Calculated properties

monoclinic ordered PbSe0.75Te0.25 [C2/m], (100) surface plane, t_film = 21.4 Å by HSEsol -> theoretical direct gap E_g,dir 0.975 eV
cubic O3SrTi [Pm-3m], La_Sr, 25% La-doped by PBEsol (remark: doubtful) -> cell spin magnetic moment 0.250 Bohr magnetons, largest atomic spin magnetic moment 0.054 Bohr magnetons
epsilon-Ag3Sn, (100) surface plane, t_film = 7.3 Å by r2SCAN+rVV10 (remark: doubtful: it includes the strain energy of another functional's geometry) -> surface energy 0.95 J/m2
orthorhombic CoPW [Pnma] by LDA -> electronic density of states near the Fermi level (within about 0.4 eV) 0.608 states/eV per atom